With r²SCAN+rVV10 shifted to the HSE06 gap, we obtain for C15H20Cl2N2Ru [#2] a refractive index at 589 nm in a direction 22° from the a axis of 1.78, a principal refractive index at 589 nm (6° from b) of 1.84 and a refractive index (589 nm, 27° from c) of 1.88.

Calculations on RbNaPuCl6 [#163] with r²SCAN+rVV10 yield an elastic stiffness constant C11 of 23.2 GPa, an elastic stiffness constant C12 of 14.4 GPa, an elastic stiffness constant C13 of 10.1 GPa, an elastic stiffness constant C33 of 10.6 GPa, an elastic stiffness constant C44 of 8.0 GPa and an elastic stiffness constant C15 of 3.8 GPa.

Calculations on MgAlBO4 [#62] with r²SCAN with spin–orbit coupling yield a valence-band spin-splitting energy of 0.00 meV, a valence-band spin-splitting constant of 0.00 eV Å, a spin splitting Δ_CB of 0.00 meV and a linear spin-splitting coefficient of the conduction band of 0.00 eV Å.

With r²SCAN, we obtain for Co2Pd2Pt [#71] a mean atoms-in-molecules (AIM) charge on Co of 0.54 e, a mean atoms-in-molecules (AIM) charge on Pd of -0.22 e and a mean atoms-in-molecules (AIM) charge on Pt of -0.64 e.

Calculations on RbAgCdSe2 [#67] with r²SCAN+rVV10 yield a mean atoms-in-molecules (AIM) charge on Rb of 0.83 e, a mean atoms-in-molecules (AIM) charge on Ag of 0.17 e, a mean atoms-in-molecules (AIM) charge on Cd of 0.74 e and a mean atoms-in-molecules (AIM) charge on Se of -0.87 e.

Calculations on NaVMoO6 [Cm] with r²SCAN yield a mean atoms-in-molecules (AIM) charge on Na of 0.90 e, a mean atoms-in-molecules (AIM) charge on V of 2.28 e, a mean atoms-in-molecules (AIM) charge on Mo of 2.82 e and a mean atoms-in-molecules (AIM) charge on O of -1.00 e.

With r²SCAN with spin–orbit coupling, we obtain for Sc6UO12 [R-3] a valence-band spin-splitting energy of 0.00 meV, a valence-band spin-splitting constant of 0.00 eV Å, a spin splitting Δ_CB of 0.00 meV and a linear spin-splitting coefficient of the conduction band of 0.00 eV Å.

Calculations on FeTaSe4 [#31] with r²SCAN+rVV10 yield a magnitude of the Fe spin magnetic moment with spin-orbit coupling of 1.42 μB.

Calculations on La4MgAgZn2 [#166] with r²SCAN (remark: metallic, and in good metals electrons carry most of the heat) yield a ratio of bulk to shear moduli (K/G) of 2.42, a P-wave velocity V_P of 3.43 km/s, a shear sound velocity of 1.77 km/s, a mean acoustic wave velocity of 1.98 km/s, a θ_Debye of 194 K and an amorphous limit of the lattice thermal conductivity of 0.42 W/m-K.

Calculations on L12 Pt3Al with r²SCAN yield a volume-specific absorption cross-section σ_abs/V of a small sphere in H₂O (400–700 nm) of 8.9 μm²/μm³ and a volume-specific absorption cross-section σ_abs/V of a small sphere in H₂O (700–1350 nm) of 3.5 μm²/μm³.

With r²SCAN, we obtain for Ba2Pd6SiAs [#166] an electronic DOS at the Fermi energy of 0.42 per eV per atom.

With r²SCAN, we obtain for Ba3Zn2 [#123] an average volume per atom of 39.9 Å3/atom.